Calculated properties

SnF4(001) surface, ligand transfer F* + Ga(CH3)3 → CH3* + GaF(CH3)2, which hands CH3 to a top Sn atom (originally bonded to 6 F), 1.65 nm² surface cell; transition-state theory on rev-vdW-DF2//r²SCAN+rVV10 (remark: r2SCAN+rVV10 missed its lab check on barriers; its electronic state is in doubt); log10 of the rate constant of crossing the barrier in s⁻¹ (from the adsorbed state, 150 °C): 4.9; log10 of the rate constant of crossing the barrier in s⁻¹ (from the adsorbed state, 250 °C): 6.1; log10 of the rate constant of crossing the barrier in s⁻¹ (from the adsorbed state, 350 °C): 7.0